Computed values

## Hf$_2$Zr$_2$TaSe$_{10}$ (space group P$\bar{3}$m1), $\mathrm{Ta_{Zr}}^{×}$, pure-element reservoirs, 45-atom supercell
r²SCAN+D3(BJ) results
ΔE$_f$: 2.2 eV

## CaRu$_2$C$_2$ (space group I4/mmm)
DFT-r2SCAN results
formation enthalpy: 0.0 eV/atom

## diyttrium trisulfide (space group Pnma), (010) surface, d$_{slab}$ = 7.7 Å
DFT (LDA) results
electron affinity (EA): 4.2 eV

## Y$_2$RhSi$_2$ (space group C2/m), (010) surface, d$_{slab}$ = 4.2 Å
DFT-r2SCAN results
density of states within about 0.2 eV of the Fermi energy: 0.742 states/eV per atom

## Na2ZrSe3 (space group C2/m), (010) surface, 17.9 Å film
DFT-r2SCAN results
valence band maximum below the vacuum level: 5.9 eV

## VPt4SSe9 (space group P3m1), Sb substituting for Se (site 8 of 9), 1 in 27
r²SCAN+D3(BJ) results
remark: doubtful: the cells may differ in a second way, such as a distortion that only some of them made, so their differences needn't come from the stated change
density of states within about 0.4 eV of the Fermi energy: 0.282 states/eV per atom
spin polarisation of the electronic states near the Fermi level: 36.12 %
net μ$_{spin}$ per cell: 4.115 μB
largest local spin magnetic moment μ$_{spin}$: 1.623 μB

## ZrTaSn$_2$S$_8$ (space group P2/m), $\mathrm{V_{S}}^{×}$ (site 1 of 4), pure-element reservoirs, 24-atom supercell
DFT-r2SCAN results
remark: doubtful: it includes the strain energy of another functional's geometry
ΔE$_f$: 1.8 eV

## In2Ga4TeS3Se2 (space group Cm)
r²SCAN-L results
remark: doubtful: it includes the strain energy of another functional's geometry
enthalpy of mixing ΔH$_{mix}$ from the Cm end members InGa$_2$Te$_2$Se and InGa$_2$S$_2$Se: 13.34 meV/atom